Computed values

tetragonal SrPdZnGa₂ [No. 119] by BEEF-vdW (remark: doubtful: it includes the strain energy of another functional's geometry) -> energy of formation -0.50 eV/atom
Na2ZnSiSe4 [I-4], (100) surface, 16.6 Å film by PBEsol -> ionization energy 5.75 eV